Relaxed structures from a DFT study of interstitial H at the P core of the Lomer edge dislocation in GaP (F-43m)

They can include metastable forms and reference structures, such as a clean host or a free molecule. Learned potentials proposed many of the starting structures, and made any amorphous part.

The defect in the dipole's cell (Ga280HP280, net moment 1 μB), relaxed in r2SCAN:
561
Lattice="19.1433 -19.3605 -1.9294 19.1434 19.3605 1.9258 0 0 15.4207" pbc="T T T"
Ga 19.163 -17.303 -0.004
P 17.36 -15.869 -0.003
P 21.18 -15.922 -0.003
Ga 19.658 -11.773 -0.004
Ga 23.495 -11.811 -0.003
Ga 15.912 -11.67 -0.003
Ga 12.144 -11.513 -0.003
P 25.493 -10.466 -0.003
P 21.596 -10.393 -0.004
P 10.207 -10.255 -0.001
P 14.076 -10.264 -0.003
P 17.822 -10.334 -0.003
Ga 8.288 -6.419 0
Ga 12.125 -6.418 -0.003
Ga 15.881 -6.307 -0.004
Ga 19.609 -6.22 -0.003
Ga 23.464 -6.209 -0.003
Ga 27.399 -6.137 -0.003
Ga 31.32 -6.142 -0.003
P 10.208 -5.17 -0.001
P 6.457 -5.025 0.001
P 13.957 -5.023 -0.004
P 17.668 -4.842 -0.003
P 21.482 -4.826 -0.003
P 25.371 -4.78 -0.003
P 33.345 -4.777 -0.003
P 29.366 -4.682 -0.003
H 29.4 -1.509 -0.003
Ga 8.986 -1.2 -0.001
Ga 11.414 -1.202 -0.002
Ga 27.875 -1.033 -0.004
Ga 5.314 -0.793 0
Ga 15.092 -0.793 -0.002
Ga 1.46 -0.716 0
Ga 18.946 -0.706 -0.002
Ga 35.854 -0.665 -0.004
Ga 22.886 -0.588 -0.002
Ga 31.831 -0.598 -0.003
P 18.783 -18.649 1.925
Ga 21.394 -14.556 1.924
Ga 17.581 -14.51 1.923
P 23.405 -13.209 1.924
P 19.541 -13.141 1.924
P 15.839 -12.991 1.927
Ga 10.208 -8.966 1.926
Ga 14.073 -8.971 1.924
Ga 17.831 -8.994 1.924
Ga 21.606 -9.001 1.924
Ga 25.489 -9.032 1.925
P 8.273 -7.707 1.928
P 12.145 -7.706 1.925
P 15.949 -7.624 1.923
P 19.698 -7.591 1.924
P 23.537 -7.618 1.924
P 27.421 -7.578 1.926
Ga 10.2 -3.894 1.926
Ga 6.564 -3.717 1.929
Ga 13.846 -3.713 1.923
Ga 17.481 -3.484 1.924
Ga 21.314 -3.439 1.919
Ga 25.236 -3.37 1.915
Ga 33.48 -3.376 1.928
P 8.45 -2.438 1.926
P 11.957 -2.44 1.926
P 4.91 -2.13 1.927
P 15.505 -2.13 1.925
P 19.296 -2.063 1.922
P 23.165 -2.017 1.907
P 31.554 -1.953 1.944
P 35.557 -2.036 1.923
Ga 7.857 1.826 1.926
Ga 12.546 1.823 1.927
Ga 3.881 2.01 1.927
Ga 16.521 2.012 1.927
Ga 20.379 2.066 1.919
Ga 24.103 2.144 1.86
Ga 34.52 2.113 1.912
Ga 27.667 2.542 1.919
Ga 31.004 2.593 1.93
P 10.203 2.975 1.927
P 5.988 3.322 1.926
P 14.414 3.32 1.928
P 18.36 3.443 1.928
P 22.152 3.535 1.939
P 25.735 3.766 1.929
P 32.949 3.781 1.93
P 29.32 4.104 1.922
Ga 8.268 7.408 1.927
Ga 12.143 7.408 1.927
Ga 16.059 7.547 1.928
Ga 19.891 7.593 1.93
Ga 23.646 7.685 1.925
Ga 27.41 7.85 1.925
P 10.207 8.871 1.927
P 14.064 8.892 1.928
P 17.956 8.971 1.929
P 21.735 9.023 1.928
P 25.479 9.099 1.927
Ga 23.678 13.049 1.927
Ga 16.1 13.148 1.927
Ga 19.957 13.134 1.927
P 18.085 14.529 1.926
P 21.894 14.517 1.927
Ga 29.373 -3.285 1.973
P 27.225 -2.031 2.009
Ga 19.609 -6.219 3.85
P 21.482 -4.824 3.847
P 25.364 -4.778 3.848
Ga 18.963 -0.714 3.849
Ga 22.859 -0.668 3.842
Ga 35.864 -0.673 3.85
Ga 26.788 -0.579 3.845
P 20.782 0.716 3.847
P 24.66 0.808 3.819
P 34.044 0.787 3.849
P 30.473 1.291 3.847
Ga 25.657 5.088 3.847
Ga 29.341 5.358 3.845
P 31.276 6.566 3.849
Ga 19.164 -17.304 3.852
P 17.363 -15.868 3.852
P 21.181 -15.923 3.852
Ga 19.658 -11.773 3.851
Ga 23.494 -11.812 3.852
Ga 15.913 -11.669 3.854
Ga 12.144 -11.512 3.851
P 25.492 -10.467 3.852
P 21.596 -10.393 3.851
P 10.208 -10.254 3.855
P 14.076 -10.263 3.851
P 17.823 -10.333 3.852
Ga 8.288 -6.419 3.855
Ga 12.125 -6.418 3.853
Ga 15.881 -6.308 3.851
Ga 23.462 -6.212 3.853
Ga 31.336 -6.162 3.869
Ga 27.386 -6.145 3.858
P 10.208 -5.169 3.854
P 6.458 -5.024 3.856
P 13.957 -5.023 3.852
P 17.667 -4.842 3.852
P 33.347 -4.784 3.854
P 29.379 -4.721 3.884
Ga 8.988 -1.199 3.854
Ga 11.417 -1.201 3.853
Ga 5.315 -0.793 3.855
Ga 15.101 -0.793 3.852
Ga 1.461 -0.716 3.855
Ga 31.922 -0.583 3.851
P 7.421 0.506 3.853
P 12.991 0.501 3.854
P 3.513 0.664 3.854
P 16.902 0.664 3.853
P 28.232 1.29 3.854
Ga 10.204 4.445 3.855
Ga 6.151 4.708 3.853
Ga 14.256 4.706 3.856
Ga 18.156 4.805 3.856
Ga 21.956 4.868 3.863
Ga 33.045 5.096 3.855
P 8.246 5.96 3.854
P 12.163 5.96 3.855
P 16.145 6.15 3.857
P 20.001 6.233 3.862
P 23.719 6.368 3.856
P 27.414 6.574 3.855
Ga 10.209 10.316 3.856
Ga 14.072 10.323 3.855
Ga 17.952 10.358 3.857
Ga 21.729 10.361 3.855
Ga 25.485 10.389 3.854
P 16.024 11.742 3.855
P 23.609 11.735 3.855
P 12.146 11.779 3.857
P 19.863 11.766 3.855
Ga 18.268 15.905 3.853
Ga 22.084 15.874 3.854
P 20.269 17.294 3.853
P 18.782 -18.649 5.78
Ga 21.394 -14.556 5.779
Ga 17.582 -14.509 5.78
P 23.405 -13.21 5.779
P 19.542 -13.14 5.779
P 15.836 -12.994 5.78
Ga 10.209 -8.965 5.782
Ga 14.072 -8.972 5.78
Ga 17.832 -8.993 5.779
Ga 21.604 -9.003 5.779
Ga 25.485 -9.037 5.782
P 8.273 -7.705 5.783
P 12.145 -7.705 5.781
P 15.948 -7.624 5.779
P 19.698 -7.589 5.778
P 23.535 -7.62 5.78
P 27.417 -7.583 5.784
Ga 10.2 -3.894 5.782
Ga 6.564 -3.716 5.784
Ga 13.846 -3.713 5.779
Ga 17.479 -3.485 5.779
Ga 21.302 -3.452 5.777
Ga 25.232 -3.38 5.777
Ga 33.472 -3.381 5.779
Ga 29.351 -3.246 5.778
P 8.451 -2.437 5.781
P 11.957 -2.44 5.781
P 4.909 -2.13 5.783
P 15.506 -2.13 5.78
P 19.295 -2.065 5.779
P 23.156 -2.031 5.777
P 35.551 -2.036 5.779
P 27.155 -1.934 5.778
P 31.546 -1.935 5.78
Ga 7.858 1.826 5.781
Ga 12.553 1.821 5.782
Ga 3.881 2.01 5.782
Ga 16.534 2.008 5.781
Ga 20.4 2.054 5.777
Ga 24.183 2.108 5.765
Ga 34.524 2.116 5.777
Ga 27.699 2.57 5.78
Ga 30.999 2.569 5.776
P 10.206 2.974 5.782
P 5.989 3.322 5.781
P 14.423 3.318 5.783
P 18.379 3.436 5.781
P 22.198 3.494 5.779
P 25.758 3.772 5.779
P 32.942 3.77 5.779
P 29.35 4.118 5.778
Ga 8.268 7.407 5.782
Ga 12.144 7.406 5.783
Ga 16.061 7.545 5.784
Ga 19.893 7.592 5.788
Ga 23.648 7.688 5.782
Ga 27.411 7.852 5.781
P 10.207 8.869 5.782
P 14.066 8.891 5.783
P 17.958 8.97 5.786
P 21.736 9.024 5.784
P 25.481 9.101 5.783
Ga 16.104 13.145 5.783
Ga 19.958 13.135 5.782
Ga 23.679 13.05 5.782
P 18.085 14.529 5.781
P 21.895 14.518 5.781
Ga 19.164 -17.304 7.708
P 17.363 -15.868 7.707
P 21.18 -15.923 7.707
Ga 19.657 -11.773 7.707
Ga 23.492 -11.814 7.707
Ga 15.913 -11.668 7.706
Ga 12.144 -11.512 7.711
P 25.49 -10.471 7.707
P 21.595 -10.394 7.707
P 10.208 -10.254 7.709
P 14.076 -10.263 7.708
P 17.823 -10.333 7.706
Ga 8.288 -6.418 7.711
Ga 12.125 -6.417 7.708
Ga 15.88 -6.308 7.706
Ga 19.606 -6.222 7.707
Ga 23.458 -6.214 7.707
Ga 27.38 -6.14 7.707
Ga 31.323 -6.142 7.707
P 10.207 -5.169 7.709
P 6.457 -5.024 7.712
P 13.957 -5.022 7.707
P 17.666 -4.841 7.707
P 21.479 -4.827 7.708
P 25.361 -4.778 7.707
P 33.342 -4.779 7.708
P 29.352 -4.673 7.707
Ga 8.988 -1.198 7.709
Ga 11.418 -1.2 7.708
Ga 5.314 -0.793 7.71
Ga 15.102 -0.794 7.708
Ga 1.46 -0.717 7.71
Ga 18.961 -0.716 7.708
Ga 22.847 -0.674 7.708
Ga 35.862 -0.674 7.707
Ga 26.785 -0.587 7.708
Ga 31.912 -0.583 7.707
P 7.421 0.506 7.709
P 12.993 0.501 7.71
P 3.513 0.664 7.71
P 16.904 0.663 7.71
P 20.782 0.713 7.709
P 24.665 0.788 7.709
P 34.041 0.784 7.706
P 28.23 1.289 7.708
P 30.471 1.293 7.707
Ga 10.206 4.443 7.709
Ga 6.151 4.707 7.709
Ga 14.261 4.703 7.71
Ga 18.165 4.8 7.709
Ga 21.979 4.846 7.709
Ga 25.66 5.087 7.709
Ga 33.042 5.09 7.706
Ga 29.35 5.362 7.707
P 8.246 5.958 7.709
P 12.166 5.956 7.709
P 16.153 6.144 7.71
P 20.017 6.218 7.71
P 23.723 6.366 7.709
P 27.418 6.571 7.708
P 31.282 6.571 7.707
Ga 10.208 10.312 7.712
Ga 14.077 10.316 7.715
Ga 17.952 10.359 7.711
Ga 21.73 10.363 7.71
Ga 25.485 10.392 7.709
P 16.023 11.741 7.711
P 23.61 11.737 7.71
P 12.149 11.768 7.719
P 19.863 11.767 7.71
Ga 18.264 15.904 7.708
Ga 22.082 15.874 7.709
P 20.266 17.294 7.708
P 18.782 -18.649 9.636
Ga 21.394 -14.556 9.635
Ga 17.581 -14.51 9.636
P 23.404 -13.21 9.635
P 19.541 -13.141 9.635
P 15.839 -12.99 9.633
Ga 10.208 -8.966 9.637
Ga 14.073 -8.971 9.636
Ga 17.831 -8.994 9.635
Ga 21.604 -9.003 9.634
Ga 25.485 -9.037 9.633
P 8.272 -7.707 9.638
P 12.144 -7.706 9.636
P 15.949 -7.624 9.634
P 19.697 -7.59 9.636
P 23.535 -7.62 9.635
P 27.417 -7.583 9.631
Ga 10.2 -3.894 9.637
Ga 6.564 -3.716 9.64
Ga 13.846 -3.713 9.634
Ga 17.479 -3.485 9.636
Ga 21.302 -3.452 9.638
Ga 25.231 -3.381 9.638
Ga 33.471 -3.381 9.637
Ga 29.35 -3.246 9.637
P 8.451 -2.437 9.636
P 11.957 -2.44 9.636
P 4.909 -2.13 9.638
P 15.506 -2.13 9.636
P 19.295 -2.065 9.638
P 23.156 -2.031 9.64
P 35.551 -2.036 9.635
P 27.155 -1.934 9.637
P 31.546 -1.935 9.635
Ga 7.858 1.826 9.637
Ga 12.553 1.821 9.637
Ga 3.881 2.01 9.637
Ga 16.534 2.008 9.638
Ga 20.4 2.055 9.641
Ga 34.524 2.116 9.635
Ga 27.7 2.569 9.636
Ga 31 2.571 9.638
P 10.206 2.974 9.637
P 5.988 3.321 9.636
P 14.423 3.317 9.638
P 18.379 3.436 9.639
P 22.199 3.494 9.639
P 25.758 3.771 9.637
P 32.943 3.771 9.634
P 29.35 4.118 9.637
Ga 8.267 7.404 9.637
Ga 12.144 7.402 9.637
Ga 16.065 7.54 9.637
Ga 19.894 7.591 9.632
Ga 23.648 7.688 9.637
Ga 27.412 7.852 9.635
P 10.206 8.865 9.637
P 14.07 8.882 9.637
P 17.959 8.968 9.635
P 21.737 9.024 9.636
P 25.481 9.101 9.636
Ga 16.101 13.145 9.637
Ga 19.957 13.135 9.637
Ga 23.678 13.05 9.638
P 18.083 14.529 9.637
P 21.893 14.518 9.637
Ga 24.184 2.108 9.653
Ga 31.335 -6.162 11.546
P 29.379 -4.721 11.532
Ga 19.163 -17.303 11.565
P 17.36 -15.869 11.563
P 21.18 -15.923 11.563
Ga 19.658 -11.773 11.562
Ga 23.494 -11.812 11.562
Ga 15.912 -11.67 11.563
Ga 12.144 -11.513 11.565
P 25.492 -10.467 11.562
P 21.595 -10.393 11.562
P 10.207 -10.255 11.564
P 14.076 -10.264 11.563
P 17.822 -10.334 11.562
Ga 8.288 -6.419 11.566
Ga 12.125 -6.418 11.563
Ga 15.881 -6.308 11.562
Ga 19.608 -6.219 11.564
Ga 23.462 -6.212 11.562
Ga 27.386 -6.145 11.556
P 10.207 -5.17 11.564
P 6.457 -5.025 11.566
P 13.957 -5.023 11.562
P 17.667 -4.841 11.563
P 21.482 -4.824 11.568
P 25.364 -4.779 11.566
P 33.347 -4.784 11.561
Ga 8.988 -1.199 11.565
Ga 11.417 -1.201 11.563
Ga 5.314 -0.793 11.566
Ga 15.101 -0.793 11.564
Ga 1.46 -0.716 11.566
Ga 18.962 -0.713 11.568
Ga 22.858 -0.668 11.575
Ga 35.863 -0.673 11.564
Ga 26.787 -0.579 11.57
Ga 31.92 -0.584 11.563
P 7.421 0.506 11.564
P 12.991 0.501 11.566
P 3.513 0.664 11.565
P 16.902 0.664 11.567
P 20.782 0.716 11.571
P 24.66 0.808 11.598
P 34.043 0.787 11.563
P 28.234 1.288 11.561
P 30.475 1.293 11.567
Ga 10.204 4.443 11.564
Ga 6.15 4.707 11.564
Ga 14.257 4.705 11.565
Ga 18.157 4.804 11.565
Ga 21.957 4.868 11.556
Ga 25.657 5.087 11.57
Ga 33.046 5.097 11.558
Ga 29.341 5.358 11.57
P 8.245 5.958 11.565
P 12.163 5.957 11.565
P 16.146 6.147 11.565
P 20.001 6.232 11.559
P 23.72 6.367 11.562
P 27.414 6.574 11.562
P 31.277 6.566 11.564
Ga 10.208 10.311 11.562
Ga 14.077 10.316 11.559
Ga 17.953 10.357 11.563
Ga 21.729 10.361 11.565
Ga 25.485 10.389 11.565
P 16.024 11.739 11.563
P 23.609 11.735 11.565
P 12.15 11.767 11.554
P 19.864 11.766 11.564
Ga 18.264 15.904 11.565
Ga 22.082 15.874 11.565
P 20.266 17.294 11.564
Ga 29.373 -3.285 13.442
P 27.224 -2.032 13.405
P 18.782 -18.649 13.491
Ga 21.394 -14.555 13.49
Ga 17.582 -14.51 13.49
P 23.405 -13.209 13.49
P 19.541 -13.14 13.49
P 15.837 -12.993 13.49
Ga 10.208 -8.967 13.492
Ga 14.073 -8.971 13.49
Ga 17.831 -8.994 13.49
Ga 21.606 -9.001 13.49
Ga 25.489 -9.033 13.49
P 8.272 -7.707 13.493
P 12.144 -7.706 13.491
P 15.949 -7.624 13.489
P 19.697 -7.591 13.49
P 23.537 -7.618 13.49
P 27.421 -7.578 13.489
Ga 10.2 -3.894 13.492
Ga 6.564 -3.717 13.495
Ga 13.846 -3.713 13.489
Ga 17.481 -3.483 13.491
Ga 21.314 -3.439 13.497
Ga 25.236 -3.371 13.5
Ga 33.479 -3.377 13.487
P 8.45 -2.438 13.491
P 11.956 -2.44 13.491
P 4.91 -2.13 13.493
P 15.505 -2.13 13.492
P 19.296 -2.063 13.495
P 23.165 -2.017 13.51
P 31.553 -1.953 13.471
P 35.557 -2.036 13.491
Ga 7.857 1.826 13.492
Ga 12.546 1.822 13.492
Ga 3.881 2.01 13.493
Ga 16.521 2.011 13.492
Ga 20.38 2.066 13.499
Ga 34.52 2.113 13.501
Ga 27.667 2.541 13.496
Ga 31.004 2.594 13.485
P 10.202 2.974 13.492
P 5.988 3.322 13.492
P 14.414 3.32 13.493
P 18.361 3.442 13.493
P 22.152 3.535 13.48
P 25.736 3.765 13.487
P 32.95 3.781 13.484
P 29.32 4.104 13.493
Ga 8.268 7.407 13.492
Ga 12.143 7.406 13.492
Ga 16.059 7.546 13.492
Ga 19.891 7.593 13.49
Ga 23.646 7.685 13.493
Ga 27.41 7.85 13.492
P 10.206 8.869 13.492
P 14.064 8.891 13.492
P 17.956 8.97 13.492
P 21.735 9.023 13.492
P 25.479 9.099 13.492
Ga 23.678 13.049 13.493
Ga 16.105 13.144 13.491
Ga 19.958 13.134 13.492
P 18.085 14.529 13.492
P 21.894 14.517 13.492
Ga 24.103 2.144 13.558
P 7.421 0.506 15.419
P 12.985 0.502 15.421
P 3.513 0.664 15.42
P 16.888 0.666 15.42
P 20.754 0.721 15.42
P 34.024 0.777 15.417
P 24.656 0.872 15.419
P 28.242 1.271 15.418
P 30.49 1.346 15.418
Ga 10.203 4.445 15.42
Ga 6.15 4.708 15.419
Ga 14.253 4.707 15.421
Ga 18.152 4.807 15.421
Ga 21.951 4.869 15.42
Ga 25.658 5.081 15.418
Ga 33.042 5.093 15.417
Ga 29.341 5.355 15.418
P 8.245 5.96 15.42
P 12.161 5.96 15.42
P 16.142 6.151 15.421
P 19.997 6.235 15.421
P 23.72 6.364 15.419
P 27.413 6.571 15.418
P 31.275 6.565 15.417
Ga 10.209 10.317 15.419
Ga 14.072 10.323 15.42
Ga 17.951 10.358 15.421
Ga 21.728 10.361 15.42
Ga 25.484 10.389 15.42
P 16.023 11.742 15.42
P 23.609 11.735 15.42
P 12.146 11.779 15.418
P 19.863 11.766 15.42
Ga 18.267 15.905 15.42
Ga 22.083 15.874 15.42
P 20.269 17.294 15.419
